{"compound": "ZnO", "system": "N atom occupying an O lattice site (N_O), substitution level 1/18", "method": "SevenNet-0 (machine-learned potential)", "energy of substitution [eV]": 4.22}
{"compound": "ScIn3N4", "space_group": "Pm-3m", "system": "Hg substituting for Sc, 1 in 4", "method": "PBEsol", "energy of substitution [eV]": 7.00}